Au₄CoIn₂Sn [Pmm2, orthorhombic] by PET-OMat-S (machine-learned potential) (remark: without LO-TO splitting) → highest zone-center phonon frequency 158 cm-1
CaMgSeTe [R3m] by PET-OMat-S (machine-learned potential) (remark: without LO-TO splitting) → highest zone-center phonon frequency 260 cm-1